* In2O3 (Ia-3), bixbyite-type structure, in tension along [110], other stresses relaxed: PBEsol (remark: not checked against measurements; earlier instabilities weren't tested) engineering tensile strain at the peak stress 15 %
* RuO2 (P4_2/mnm), rutile-type structure, uniaxial tension along [001], other stresses relaxed: r²SCAN (remark: not checked against measurements; in r2SCAN an instability sets in before the peak) engineering tensile strain at the peak stress 21.2 %
* TaN (P-62m), ε structure, uniaxial tensile stress in the [0001] direction: RPBE (remark: not checked against measurements; in r2SCAN an instability sets in before the peak) engineering tensile strain at the peak stress 32.5 %
* PtSi (Pnma), MnP structure with b < a < c, under uniaxial tensile stress in the [100] direction: PBEsol (remark: not checked against measurements; in r2SCAN the structure is unstable, or nearly so, even before it's strained; earlier instabilities weren't tested) engineering tensile strain at the peak stress 17.5 %
* Ag (Fm-3m), tensile axis ∥ [211], all other σ_ij = 0: PBEsol (remark: not checked against measurements; in r2SCAN an instability sets in before the peak) engineering tensile strain at the peak stress 17.5 %
* Sn (I41/amd), white-tin-type structure, in tension along [100], other stresses relaxed: r²SCAN (remark: not checked against measurements; the functionals may not fail in the same way; the crystal gives way abruptly) engineering tensile strain at the peak stress 4.7 %
* RhSi (P2_13), B20 structure, [111] uniaxial tensile loading, lateral stresses relaxed to zero: r²SCAN (remark: not checked against measurements) engineering tensile strain at the peak stress 20 %